Computed values

Calculations on the (11-20) surface of NdAlH6 (space group R-3m) (15.7 Å film) with PBEsol+SOC (remark: doubtful) yield an IP of 4.8 eV.
With r²SCAN+SOC, we obtain for the neutral tellurium vacancy (VTe) in Sc8As3Te3Se (space group R-3m, #166) (30-atom supercell) a density of electronic states g(E) within roughly 0.4 eV on either side of the Fermi level of 0.566 states/eV per atom.
With DFT (LDA), we obtain for a ZrCr2Al4(101) slab (space group I4/mmm, #139) (3.9 Å slab) (remark: doubtful: it includes the strain energy of another functional's geometry) a specific surface energy of 1.8 J/m2.
Calculations on a neutral tin antisite on the silicon site (SnSi) (site 3 of 3) in ordered Sn0.25Si0.25Ge0.5 (space group Pmm2, #25) (32-atom supercell, referenced to the pure elements) with hybrid DFT (HSE06) (remark: doubtful: it includes the strain energy of another functional's geometry) yield an E_form of -0.1 eV.
With hybrid DFT (HSE06), we obtain for a (11-20)-oriented film of Ga4AlN2P3 (about 7 Å thick, orientation given in the ordered crystal's axes, with arsenic in place of the outermost phosphorus) an E_vac − E_CBM of 3.8 eV.
With DFT (r2SCAN), we obtain for the (101) surface of YCoSb2 (space group P4/nmm) (7.8 Å film) a mean nearest-neighbour (NN) spacing of 2.690 angstrom, a height difference between the highest and lowest nuclei in the film of 7.238 angstrom and a minimum atomic pair distance r_min of 2.454 angstrom.
Calculations on Na substituting for Hf in HfSiO4 (space group I41/amd) (25% Na) with DFT (LDA) yield a net μ_spin per cell of 2.986 μB and a maximum spin magnetic moment on a single atom of 0.303 μB.
Calculations on the (100) surface of Al5PSb4 (space group I-4) (9.5 Å film) with hybrid DFT (HSE06) yield an IP of 4.8 eV.
With DFT (r2SCAN), we obtain for Ru2Ge3 (space group I4/mmm, #139) a density of electronic states g(E) within roughly 0.4 eV on either side of the Fermi level of 0.446 states/eV per atom, a spin polarization near the Fermi level of 17.19 % and a maximum spin magnetic moment on a single atom of 0.647 μB.
Calculations on the neutral potassium vacancy (VK) in KMg4Sb3 (space group P4/mmm, #123) (32-atom supercell, referenced to the pure elements) with DFT (LDA) (remark: doubtful: it includes the strain energy of another functional's geometry) yield an E_form of 2.6 eV.
Calculations on Mg2Sc3Hf (space group P4/mmm, #123) with DFT (r2SCAN) yield a calculated energy gap of 0.0 eV.
With DFT (r2SCAN), we obtain for lithium incorporated on the copper sublattice (LiCu) (site 1 of 3) in Pt3Cu5 (space group Cmmm, #65) (1-in-20 replacement) a lattice parameter a of 7.188 angstrom, a unit-cell parameter b of 7.597 angstrom, a c-axis lattice parameter of 3.820 angstrom, a ⟨d⟩ from the doped site to its 12 NNs of 2.644 angstrom and a volume change per atom of 0.082 %.